Computed values

sinoite (disilicon dinitride oxide), (110) surface plane, 9.4 Å slab / PBE+D3(BJ) / ionization energy: 6.68 eV